Computed values

Ba3Al2UO8 (#164); HSE06; maximum magnitude of the atomic-sphere moment μ(U): 1.66 μ_B
Ce2TiTaN5 (#36); HSE06; maximum magnitude of the atomic-sphere moment μ(Ce): 0.88 μ_B
CaMn2Cm2Ti2O12 (#1); HSE06; largest site-projected moment magnitude in the curium atomic spheres: 6.45 μ_B; maximum magnitude of the atomic-sphere moment μ(Mn): 2.57 μ_B
BaAlCr2O8 (#1); HSE06; maximum magnitude of the atomic-sphere moment μ(Cr): 0.75 μ_B
Ni2Fe3W(PO4)6 (R3); HSE06; maximum magnitude of the atomic-sphere moment μ(Fe): 4.06 μ_B; maximum magnitude of the atomic-sphere moment μ(Ni): 1.77 μ_B; maximum magnitude of the atomic-sphere moment μ(W): 0.43 μ_B
Nd2CuGe2O8 (#8); HSE06 (remark: 4f moments left out); maximum magnitude of the atomic-sphere moment μ(Cu): 0.72 μ_B
BiNi2O4 (#227); HSE06; maximum magnitude of the atomic-sphere moment μ(Ni): 1.67 μ_B
FeTeBr7 (#1); HSE06; maximum magnitude of the atomic-sphere moment μ(Fe): 3.90 μ_B; maximum magnitude of the atomic-sphere moment μ(Br): 0.18 μ_B